Q: What does WC give for rhombohedral ordered Zn₀.₂₅Cd₀.₇₅O₂ (space group R3̄, #148) (remark: doubtful: it includes the strain energy of another functional's geometry)?
A: The mixing enthalpy with respect to Pa3̄ ZnO₂ and Pa3̄ CdO₂ is 19.74 meV per atom.